Boltzmann equation in r2SCAN+rVV10 predicts that Zn4Se3S (R3m) has an off-diagonal fraction κOD/κL at 300 K (BTE, r2SCAN) of 2.00 %, an anisotropy factor κ_lat(max)/κ_lat(min) at T = 300 K from the BTE with the r2SCAN meta-GGA of 1.13, a lowest principal lattice thermal conductivity at 300 K from the phonon Boltzmann equation with r2SCAN force constants of 15.01 W/(m K), a r2SCAN BTE mode-averaged phonon linewidth normalized by frequency at 300 K of 1.40 %, an average lattice thermal conductivity at 300 K from the Boltzmann transport equation with r2SCAN of 16.28 W/(m K) and a mean phonon thermal conductivity κph at 300 K and 20 nm grain size calculated using r2SCAN with van der Waals corrections of 3.24 W/(m K).
Boltzmann equation in r2SCAN gives chalcopyrite cadmium silicon arsenide an off-diagonal fraction κOD/κL at 300 K (BTE, r2SCAN) of 1.52 %, an anisotropy factor κ_lat(max)/κ_lat(min) at T = 300 K from the BTE with the r2SCAN meta-GGA of 1.11, a lowest directional κL at 300 K (r2SCAN) of 7.10 W/(m K), a r2SCAN BTE mode-averaged phonon linewidth normalized by frequency at 300 K of 0.99 % and an average lattice thermal conductivity at 300 K from the Boltzmann transport equation with r2SCAN of 7.66 W/(m K).